Q: What does r²SCAN give for tetragonal NiTiZr$_{2}$ (P4mm)?
A: The mean Bader charge (Zr) is 0.34 e, the mean Bader charge (Ti) is 0.78 e and the mean Bader charge (Ni) is -1.46 e.

Q: What does r2SCAN+rVV10 give for tetragonal CdAgCsTe$_{2}$ (I$\bar{4}$m2)?
A: The distance to the next valence band is 0.00 eV.